Calculated properties

1. B6P (space group R-3m): r2SCAN+rVV10 formation energy from the elements -0.33 eV atom⁻¹ [experimental value: formation enthalpy -129.7 kJ/mol (298 K, from white phosphorus; uncertainty up to 25 kcal/mol; assumed Debye temperature used, vapour equilibrium)]
2. Ta2Cr (space group I4/mmm, tetragonal): DFT-LDA formation energy from the elements 0.00 eV atom⁻¹
3. PbBiS2F (space group P4/nmm, tetragonal): r2SCAN+rVV10 formation energy from the elements -1.14 eV atom⁻¹
4. Zn2GaVN4 (space group I-4): DFT (r2SCAN) formation energy from the elements -0.60 eV atom⁻¹
5. Ti3GeO7 (space group P21/m): DFT (r2SCAN) formation energy from the elements -2.89 eV atom⁻¹
6. Ag2MgSnSeS3 (space group Cm, monoclinic): r2SCAN+rVV10 formation energy from the elements -0.62 eV atom⁻¹
7. Ba3OsN3 (space group P63/m): DFT (r2SCAN) formation energy from the elements -0.70 eV atom⁻¹
8. Ho2Hf2O7 (space group Fd-3m): DFT (r2SCAN) formation energy from the elements -3.85 eV atom⁻¹
9. GeSiO4 (space group I-4, tetragonal): DFT (r2SCAN) formation energy from the elements -2.37 eV atom⁻¹
10. Sr2TeS (space group R-3m): r2SCAN+rVV10 formation energy from the elements -2.22 eV atom⁻¹
11. HoCoGa3Ge (space group I4mm, tetragonal): r2SCAN+rVV10 formation energy from the elements -0.50 eV atom⁻¹
12. Ba3Bi2O (space group Pbam), no spin: DFT (r2SCAN) formation energy from the elements -1.66 eV atom⁻¹
13. HfSnO4 (space group Pmn21, orthorhombic), nonmagnetic calculation: DFT (r2SCAN) formation energy from the elements -2.81 eV atom⁻¹
14. YNi2In (space group Pmma, orthorhombic): DFT (r2SCAN) formation energy from the elements -0.47 eV atom⁻¹
15. cubic Ho2Ge2O7: DFT (r2SCAN) formation energy from the elements -2.89 eV atom⁻¹
16. antiperovskite Sr3SnO (space group Pm-3m): HSEsol formation energy from the elements -1.64 eV atom⁻¹